DFT results

Cl₆InVZn (C2, no. 5)
functional: r2SCAN+U+rVV10
valence band effective density of states Nv at room temperature: 1.8e+19 per cm³
energy separation to the next valence band of the same spin: 0.74 eV
absolute energy difference between the majority- and minority-spin VBMs: 0.02 eV

NaO₂Pu (C2/c, no. 15)
functional: DFT (r2SCAN)
valence band effective density of states Nv at room temperature: 3.2e+20 per cm³
energy separation to the next valence band of the same spin: 0.05 eV

GdO₆Sr₂Ta (C2/m, no. 12)
functional: DFT (r2SCAN)
valence band effective density of states Nv at room temperature: 7.1e+19 per cm³
energy separation to the next valence band of the same spin: 0.00 eV
absolute energy difference between the majority- and minority-spin VBMs: 0.26 eV

AgCl₆W (P1̄, no. 2)
functional: r2SCAN+U+rVV10
valence band effective density of states Nv at room temperature: 2.7e+19 per cm³
energy separation to the next valence band of the same spin: 0.99 eV
absolute energy difference between the majority- and minority-spin VBMs: 0.62 eV